First-principles data

- ZrTiSi (P-62m): PBEsol+DMFT largest lasting moment of a d shell in the paramagnet 0.126 μB, largest instantaneous moment of a d shell 1.630 μB, mass enhancement of the quasiparticles 1.105
- HfS8SnTi2 (P3m1, #156): PBEsol+DMFT largest lasting moment of a d shell in the paramagnet 0.000 μB, largest instantaneous moment of a d shell 1.421 μB
- Co4GePtSi4V2 (I4mm, #107): PBEsol+DMFT largest lasting moment of a d shell in the paramagnet 0.405 μB, largest instantaneous moment of a d shell 1.879 μB, mass enhancement of the quasiparticles 1.423
- Co3Ni3Ru (R3m, #160), biaxial ε_∥ = +0.75%, (0001) plane: PBEsol+DMFT largest lasting moment of a d shell in the paramagnet 1.008 μB, largest instantaneous moment of a d shell 1.700 μB, mass enhancement of the quasiparticles 2.297
- Hf2NiSi4Zr (Pmm2, #25): PBEsol+DMFT largest lasting moment of a d shell in the paramagnet 0.000 μB, largest instantaneous moment of a d shell 0.970 μB, mass enhancement of the quasiparticles 1.021
- AgNiS2 (P63/mmc), +2.25% biaxial strain in the (0001) plane: PBEsol+DMFT largest lasting moment of a d shell in the paramagnet 0.316 μB, largest instantaneous moment of a d shell 1.158 μB, mass enhancement of the quasiparticles 1.412
- MnNi2 (Pnma, #62), keeping the MnPd2 lattice: PBEsol+DMFT largest lasting moment of a d shell in the paramagnet 3.867 μB, largest instantaneous moment of a d shell 3.962 μB
- ferberite (FeO4W) (P2/c, #13), biaxial ε_∥ = +1.5%, (001) plane: PBEsol+DMFT largest lasting moment of a d shell in the paramagnet 3.803 μB, largest instantaneous moment of a d shell 3.834 μB
- CoNiPtSi3 (Pmm2, #25), [100] axis strained uniaxially by -2.4%: PBEsol+DMFT largest lasting moment of a d shell in the paramagnet 0.098 μB, largest instantaneous moment of a d shell 1.315 μB, mass enhancement of the quasiparticles 1.130
- FePt5 (C2/m), -2% biaxial strain in the (100) plane: PBEsol+DMFT largest lasting moment of a d shell in the paramagnet 2.870 μB, largest instantaneous moment of a d shell 3.019 μB
- Al3Ni2Pt (P3m1, #156), biaxial ε_∥ = -0.5%, (10-10) plane: PBEsol+DMFT largest lasting moment of a d shell in the paramagnet 0.092 μB, largest instantaneous moment of a d shell 0.980 μB, mass enhancement of the quasiparticles 1.206
- AsCrZr (Pnma, #62), keeping the ZrCrP lattice: PBEsol+DMFT largest lasting moment of a d shell in the paramagnet 1.434 μB, largest instantaneous moment of a d shell 2.439 μB, mass enhancement of the quasiparticles 2.675
- C3Mo2V2 (R3m, #160), under 12 GPa: PBEsol+DMFT largest lasting moment of a d shell in the paramagnet 0.183 μB, largest instantaneous moment of a d shell 1.748 μB, mass enhancement of the quasiparticles 1.166
- Ba2O6TiW (Fm-3m, #225), keeping the Sr2WTiO6 lattice: PBEsol+DMFT largest lasting moment of a d shell in the paramagnet 0.091 μB, largest instantaneous moment of a d shell 1.294 μB, mass enhancement of the quasiparticles 1.068
- Pd3Rh (Pmmn, #59): PBEsol+DMFT largest lasting moment of a d shell in the paramagnet 0.526 μB, largest instantaneous moment of a d shell 1.351 μB, mass enhancement of the quasiparticles 1.394
- Al7CoTa2Ti2 (Imm2, #44), biaxial ε_∥ = -1%, (001) plane: PBEsol+DMFT largest lasting moment of a d shell in the paramagnet 0.377 μB, largest instantaneous moment of a d shell 1.633 μB, mass enhancement of the quasiparticles 1.266
- Fe5MnPd2 (Pmmm, #47), biaxial ε_∥ = -2%, (001) plane: PBEsol+DMFT largest lasting moment of a d shell in the paramagnet 3.732 μB, largest instantaneous moment of a d shell 3.855 μB
- AuNi2Sn4 (R-3m, #166), biaxial ε_∥ = +2.4%, (11-20) plane: PBEsol+DMFT largest lasting moment of a d shell in the paramagnet 0.039 μB, largest instantaneous moment of a d shell 0.958 μB, mass enhancement of the quasiparticles 1.127
- Ni7Sn (Fm-3m, #225), under 3 GPa: PBEsol+DMFT largest lasting moment of a d shell in the paramagnet 0.293 μB, largest instantaneous moment of a d shell 1.050 μB, mass enhancement of the quasiparticles 2.008
- FeRh2Sr2 (Immm, #71): PBEsol+DMFT (remark: not the ground state) largest lasting moment of a d shell in the paramagnet 2.656 μB, largest instantaneous moment of a d shell 2.820 μB
- BaO8Pd4 (R-3m, #166), keeping the BaNi4O8 lattice: PBEsol+DMFT (remark: doubtful: a control may not isolate what it is meant to, or may not be quite as described) largest lasting moment of a d shell in the paramagnet 0.438 μB, largest instantaneous moment of a d shell 1.149 μB
- Fe4CoAl2 (R-3m), at 4 GPa: PBEsol+DMFT largest lasting moment of a d shell in the paramagnet 1.793 μB, largest instantaneous moment of a d shell 2.315 μB
- GeNbV2 (Ama2, #40): PBEsol+DMFT largest lasting moment of a d shell in the paramagnet 0.413 μB, largest instantaneous moment of a d shell 1.924 μB, mass enhancement of the quasiparticles 1.317
- Co4Ni3Pt (Pmm2, #25): PBEsol+DMFT largest lasting moment of a d shell in the paramagnet 1.189 μB, largest instantaneous moment of a d shell 1.729 μB, mass enhancement of the quasiparticles 2.533